Computed values

formula; symmetry; system; method; remark; result
Al2S2Te; No. 109; cell parameters taken from Ga2S2Te; TASK; -; theoretical electronic band gap 3.79 eV
CdAlAsO; No. 29; -; r2SCAN+rVV10; -; heat of formation -1.10 eV atom⁻¹
Y2ZnIn; No. 38; -; HSE06; -; theoretical electronic band gap 0.00 eV
W2Ti4C5Si; No. 156; -; HSE06; -; theoretical electronic band gap 0.00 eV
Rh6ZnGaSn4; No. 191; -; HSE06; -; "elastic tensor component C33 297.4 GPa; elastic tensor component C44 69.30 GPa; ν (Hill average) 0.310; polycrystalline P-wave velocity 5.050 km/s; aggregate shear-wave velocity V_S 2.648 km/s; Debye temperature from elastic wave velocities 332.6 K"
ZnAt2; No. 137; -; r2SCAN+D4+SOC; -; m_h* (harmonic average over directions) 0.216 m_0
Sc2TeSe; P-6m2; -; PBEsol; -; "ρ_0λ averaged over transport directions 20.16 10⁻¹⁶ Ω m²; resistivity–mean free path product in the basal plane 23.07 10⁻¹⁶ Ω m²; ρλ product along [001] 16.10 10⁻¹⁶ Ω m²; ν (Hill average) 0.261; polycrystalline P-wave velocity 4.999 km/s; aggregate shear-wave velocity V_S 2.843 km/s"
Sr2HgO2Br2; No. 12; -; WC; doubtful; m_h* (harmonic average over directions) 2.250 m_0
TiOsAl2; No. 216; -; LAK; -; m_h* (harmonic average over directions) 0.558 m_0
Y4Hg3Zn; No. 123; at 8 GPa; HSE06; -; average DOS within approximately ±0.2 eV of the Fermi level 0.580 states/eV per atom
HfSc5Ru4Ga2; No. 139; -; PBEsol; -; theoretical electronic band gap 0.00 eV
Zr2Pt2GaSb; No. 122; -; HSE06; -; theoretical minimum direct band gap 1.429 eV
Cu2InAlS4; No. 121; -; HSE06; -; theoretical electronic band gap 1.79 eV
LiZnBO3; No. 2; -; PBEsol; -; Debye temperature from elastic wave velocities 447.9 K
NbV2Ga3; No. 12; -; HSE06; without LO-TO splitting; maximum zone-center phonon frequency (no LO-TO splitting) 296 1/cm
Mo2Cr3Fe; R-3m; at 8 GPa; r2SCAN; -; minimum optical phonon frequency ω_min at the Γ point (imaginary modes negative) 136.0 1/cm